Calculations on the C impurity in a Σ3 [1-10](112) symmetric tilt boundary of FCC Cu (interstitial solute, areal density 3.19 nm⁻²) with DFT (r2SCAN) yield a closest C-Cu approach of 2.02 angstrom, a carbon solute charge by Bader partitioning of -1.03 e and a change in grain boundary normal expansion with respect to the clean boundary of 0.19 angstrom.